Formula; Theory; Remark; Result
Σ = 3 [1-10] (11-1)//(-1-15) asymmetrical tilt boundary in NaCl-type TiN; r²SCAN; a lower structure may exist; maximum interstitial hole radius (hole center to nearest nucleus) 1.98 Å
(31-43) twin boundary in Mg-type Ru; r²SCAN; -; maximum interstitial hole radius (hole center to nearest nucleus) 2.14 Å
fcc Rh symmetric tilt GB (Σ = 25, GB plane (534), tilt axis [11-2]); r²SCAN; -; maximum interstitial hole radius (hole center to nearest nucleus) 2.18 Å
the Σ9 (771)/(-5-57)[1-10] asymmetric tilt grain boundary in diamond-cubic Si; r²SCAN; "a lower structure may exist; may depend on the cell's size"; maximum interstitial hole radius (hole center to nearest nucleus) 2.80 Å
Σ89 (850)[001] symmetric tilt grain boundary in fcc Al; r²SCAN; -; maximum interstitial hole radius (hole center to nearest nucleus) 2.29 Å
(-6 6 5)//(-7 7 1) asymmetric tilt boundary between CsCl-type RuAl grains misoriented by 24.7° about [110]; r²SCAN; -; distance from the center of the largest interstitial hole to the nearest nucleus 2.13 Å
Σ3 (11-1)/(-1-15) ATGB with a [1-10] tilt axis in bcc-Ta; r²SCAN; -; maximum interstitial hole radius (hole center to nearest nucleus) 2.01 Å
Σ33 (441)[1-10] STGB in CsCl-type RhAl; r²SCAN; -; maximum interstitial hole radius (hole center to nearest nucleus) 2.19 Å
Σ = 33 (714) symmetric tilt boundary about the [11-2] axis in fcc Cu; r²SCAN; -; maximum interstitial hole radius (hole center to nearest nucleus) 2.10 Å
Σ3 asymmetric tilt grain boundary joining (441) and (225) planes about a [1-10] tilt axis in CsCl-type NiAl; r²SCAN; a lower structure may exist; maximum interstitial hole radius (hole center to nearest nucleus) 2.00 Å